{"compound": "Sc3AsS2", "space_group": "Immm", "method": "r2SCAN meta-GGA", "density of states within about 0.2 eV of the Fermi level [states/eV per atom]": 0.446}